Calculated properties

At the r²SCAN+SOC level, an In-on-Si substitution (In_Si) (next to 3 Co and 1 Ni) in rhombohedral CoNiSi₃Ta [R3m] (1 in 12) shows a substitutional energy of 2.23 eV.
According to r²SCAN, rhombohedral Pd₂Te₃ [R3̄] has a length of lattice vector a of 7.097 Å, a lattice constant c of 16.87 Å, a calculated density of 8.065 g cm⁻³, a mean nearest-neighbor separation of 2.719 Å and a smallest interatomic separation of 2.711 Å.
At the PET-OMat-S (machine-learned potential) level, a neutral Sb-site vacancy (V_Sb) (next to 4 In) in trigonal Al₂As₂InSb [P3m1] (48-atom cell, from the pure elements) shows an energy of formation of 0.22 eV.
According to HISS, the (001) face of cubic F₆PdSb [Fm3̄m] (12.5 Å film) has a D(E) averaged from about 0.2 eV below to about 0.2 eV above EF of 0.368 states/eV per atom.
According to GGA-PBEsol, a neutral Sb-site vacancy (V_Sb) in tetragonal O₄SbSc [I4₁md] (24-atom cell, from the pure elements) has an energy of formation of 12.87 eV.
According to HSE, neutral antisite Ti on the Ge sublattice (Ti_Ge) (4-fold site) in tetragonal Ge₃Ir₄La₂Ti [P4̄m2] (30-atom cell) (remark: doubtful: the average over energy may be far from the value at the Fermi level itself, and can even change the other way) has a D(E) averaged from about 0.4 eV below to about 0.4 eV above EF of 0.504 states/eV per atom.
According to GGA-PBEsol, the (100) face of tetragonal GeRhRuTa [I4̄m2] (8.0 Å film) has an electron work function of 4.64 eV.
At the rev-vdW-DF2 level, the (010) surface of Mg2ZnTe3 [Cc] (13.4 Å film) shows an electron affinity (EA) of 3.74 eV.
According to PET-MAD-S 1.6 (machine-learned potential), Ti3CAs [Cmcm] has a cell volume per atom of 13.7 Å^3/atom.
At the r²SCAN level, Sc6SiSe3S2 [C2/m] shows a cell volume per atom of 19.6 Å^3/atom.
According to rVV10, triclinic S₇Se₄Sn₂TeW₄ [P1] (middle pair) (remark: doubtful: the reference from which the result counts may be unsound) has a pair interaction energy E_int (negative values indicate attraction) of 0.192 eV.
According to HSE, a neutral Sb-site vacancy (V_Sb) (4-fold site) in tetragonal CuLaPdSb₂ [P4/nmm] (40-atom cell, from the pure elements) (remark: doubtful: it includes the strain energy of another functional's geometry) has an energy of formation of 0.69 eV.
At the r²SCAN level, neutral antisite Sr on the Sn sublattice (Sr_Sn) (5-fold site) in tetragonal AgAu₄Sn₃Sr₂ [P4̄m2] (30-atom cell) shows a D(E) averaged from about 0.4 eV below to about 0.4 eV above EF of 0.346 states/eV per atom.
At the HSE level, orthorhombic Ba₂BiKO₅ [Immm] shows a length of lattice vector a of 4.271 Å, a unit-cell edge length b of 6.482 Å and a lattice constant c of 12.14 Å.
At the r²SCAN+SOC level, the (001) surface of K3WS4 [I-43m] (15.2 Å film) shows a D(E) averaged from about 0.2 eV below to about 0.2 eV above EF of 0.743 states/eV per atom.
According to r²SCAN, monoclinic Al₄NiPt₇ [Pm] has a bulk modulus K of 219 GPa.
According to GGA-PBEsol, the (101) face of tetragonal Al₄Ta₂Zr [I4/mmm] (4.2 Å film) has an electron work function of 4.53 eV.
At the GGA-PBEsol level, cubic AlMn₄Zn₃ [Im3̄m] shows a calculated density of 7.283 g cm⁻³, a mean nearest-neighbor separation of 2.540 Å, a length of lattice vector a of 5.867 Å, an average distance from Al to its 8 nearest neighbors of 2.540 Å and an average distance from Zn to its 8 nearest neighbors of 2.540 Å.
At the HSE level, neutral antisite W on the Ti sublattice (W_Ti) in orthorhombic B₂TiW [Amm2] (28-atom cell, from the pure elements) (remark: doubtful: it includes the strain energy of another functional's geometry) shows an energy of formation of 1.58 eV.
At the r²SCAN level, a Co-on-Cu substitution (Co_Cu) in hexagonal beta-CCuNS (1 in 8) shows a length of lattice vector a of 3.766 Å, a lattice constant c of 10.96 Å, an avg. dopant–NN distance of 1.889 Å and a ΔV/V (per-atom volumes) of -0.739 %.
According to GGA-PBEsol, a Dy-on-Y substitution (Dy_Y) in monoclinic O₄ScY [Cm] (1 in 4) has a length of lattice vector a of 6.662 Å, a unit-cell edge length b of 3.545 Å, a lattice constant c of 5.893 Å, a mean dopant–neighbour distance over the 7 closest atoms of 2.288 Å and a ΔV/V (per-atom volumes) of 0.095 %.
According to v2-sregTM, the (112̄0) face of trigonal AlAs₂B₃P₂ [P3m1] (5.1 Å film) has an electron affinity (EA) of 5.36 eV.
According to r²SCAN, a Bi-on-Sn substitution (Bi_Sn) in hexagonal La₃Sn₃Y₂ [P6₃/mcm] (1 in 12) has a D(E) averaged from about 0.4 eV below to about 0.4 eV above EF of 0.875 states/eV per atom.
According to DFT-LDA, an In-on-Sn substitution (In_Sn) (6-fold site) in rhombohedral CaSn₂ [R3̄m] (25% In) has a D(E) averaged from about 0.4 eV below to about 0.4 eV above EF of 0.385 states/eV per atom.
According to r²SCAN, a S-on-P substitution (S_P) (site 5 of 8) in monoclinic GaIn₇P₈ [Cm] (1 in 16) has a substitutional energy of 0.24 eV.
According to HSE, a Ni-on-Pd substitution (Ni_Pd) in padmaite (BiPdSe) (1 in 8) has a substitutional energy of 0.58 eV.
At the HSE12s level, the (110) face of tetragonal C₅Hf₄Zr [I4/mmm] (6.9 Å film) shows a theoretical VBM–CBM gap of 0.00 eV.
According to r²SCAN, Pd substituting for Au in Ba2MgAu6Si [R-3m] (1 in 18) has a length of lattice vector a of 6.780 Å, a lattice constant c of 18.30 Å, a mean dopant–neighbour distance over the 6 closest atoms of 2.711 Å and a ΔV/V (per-atom volumes) of -0.485 %.
According to GGA-PBEsol, the (101̄1) face of rhombohedral Se₃Y₂ [R3̄c] (8.8 Å film) has an ionisation energy of 6.36 eV.
According to r²SCAN, the (110) face of cubic AlCoMnPt [F4̄3m] (8.4 Å film) (remark: doubtful) has a DOS spin polarization near EF of 3.34 %.
At the HSE level, a neutral O-site vacancy (V_O) (5-fold site) in cubic Ca₆O₈Ti [Fm3̄m] (30-atom cell, from the pure elements) (remark: doubtful: it includes the strain energy of another functional's geometry) shows an energy of formation of 6.65 eV.
At the r²SCAN+rVV10 level, MnAsSe4 [C2/m] shows a magnetic moment of 0.40 μ_B/atom.